| Compound | Symmetry | System | Functional | Remark | Result |
|---|---|---|---|---|---|
| reaction Si2* → 2 Si* on Si-terminated IrSi(011) (axes b < a < c) | - | - | optB88-vdW//rev-vdW-DF2 | the same calculation in rev-vdW-DF2 missed its lab check | activation barrier from the adsorbed reactant 0.16 eV |
| bare cubic TaN(100), distorted | - | methoxo(methyl)bis(methylcyclopentadienyl)hafnium adsorbed, surface cell area 1.54 nm² | r2SCAN+rVV10 | not checked against measurements; a structure isn't fully relaxed; its electronic state is in doubt; the ideal slab's distortion is peculiar to this cell | molecular adsorption energy (negative if bound) -2.33 eV |
| amorphous indium gallium zinc oxide with an atomic ratio of In:Ga:Zn = 1:4:1 | - | O atom (bonded to 2 Ga and 1 Zn at 1.87 to 2.04 Å), melt-quench model no. 2, without defects | r2SCAN with semicore states | such values missed their lab check; a learned potential made the glass | quadrupole coupling C_Q of ¹⁷O 5.80 MHz |
| reaction Mo(cyclo[CCHCHCHCHCH])* → Mo* + cyclo[CCHCHCHCHCH]* on Mo(321) precovered with 7.2 C per nm² | - | supercell area of 1.11 nm² | harmonic transition-state theory on RPBE//rev-vdW-DF2 | the surface itself rearranges; the layer rearranges into a higher form than its reference, and a lower one may exist; the barrier may be far too high, as the path may not begin at the reactant's lowest pose | log10 of the forward rate constant in s⁻¹ (200 °C) 2.8; log10 of the forward rate constant in s⁻¹ (300 °C) 4.8; log10 of the forward rate constant in s⁻¹ (400 °C) 6.2; log10 of the backward rate constant in s⁻¹ (300 °C, per site at unit coverages) 2.4 |
| reaction Co(EtCp)* → Co* + (EtCp)* on Al/Co-terminated CoAl(110) | - | - | optB88-vdW//rev-vdW-DF2 | the same calculation in rev-vdW-DF2 missed its lab check; DFT didn't follow the whole path | activation barrier from the adsorbed reactant 1.50 eV |
| ordered Ga0.125Al0.875N | Cm, no. 8 | Ru atom occupying a Ga lattice site (RuGa), alloy with an ordered atomic arrangement | hybrid DFT (HSE06) | - | highest stable charge 2 e; lowest stable charge -2 e |
| the gas-phase reaction HfMe4 + HF → HfMe3F + CH4 | - | - | PBE0-D3(BJ) | - | reaction enthalpy at 298 K -231.0 kJ/mol; reaction entropy at 298 K and 1 bar -1 J/(mol K) |
| gas-phase dissociation GaMeF⁺ → GaF⁺ + CH3 | - | - | ωB97M-V//ωB97X-D3(BJ) | not checked against measurements | dissociation energy at 0 K 4.03 eV |
| the reaction BI3* → BI2* + I* on Cu(111) | - | - | RPBE//rev-vdW-DF2 | the top lies below the separated reactants or products | activation barrier from the adsorbed reactant -0.01 eV; energy of the transition state relative to the gas-phase reactant -0.33 eV |
| the gas-phase dissociative electron attachment e⁻ + Zr(OEt)2 → Zr(OEt)⁻ + OEt | - | - | PBE0-D3(BJ)//ωB97X-D3(BJ) | not checked against measurements; a ground state's spin is unsure; a structure keeps a stray imaginary mode | thermochemical threshold energy at 0 K 4.33 eV |
| L12 YPt3 | Pm-3m | r2SCAN structure | LAK | - | mean Fermi velocity 5.82 ×10⁵ m/s |
| HfZrO4 | Pc | Cu on Hf's site, polar orthorhombic phase, Hf and Zr in alternate (001) planes, charge +1, spin 2, about C1 symmetry, nucleus: Cu with 6 O at 1.94 to 2.22 Å, part of the defect and with the most spin | DD-PBE0 on HSE06 geometries | transition-metal guests' couplings missed their lab check; this charge is never the stable one; a lower, rearranged state exists; much of the isotropic part may be the PAW potential's error; the orbital term is left out, and may be large | isotropic ⁶³Cu hyperfine coupling a -160 MHz |